Computed values

Compound	Symmetry	System	Method	Shear modulus G at small strain [GPa]
PtCoO$_2$ (platinum cobalt oxide)	R-3m, no. 166	delafossite structure, in shear on (0001) along [0-110], other stresses relaxed	r2SCAN meta-GGA	85
WSe$_2$ (tungsten diselenide)	P6$_3$/mmc, no. 194	2H, relaxed (pure) shear in the (0001)[2-1-10] system	r2SCAN+rVV10	15.9
Sn$_4$Ni$_3$	C2/m, no. 12	Ni3Sn4-type structure, axes b < c < a, β = 105°, in shear on (010) along [001], other stresses relaxed	r2SCAN meta-GGA	60
TiO$_2$ (titanium dioxide)	P4$_2$/mnm, no. 136	rutile-type lattice, shear plane (110), shear direction [001], with relaxation of all other stresses	r2SCAN meta-GGA	128
Be	P63/mmc	in shear on (0001) along [2-1-10], other stresses relaxed	r2SCAN meta-GGA	175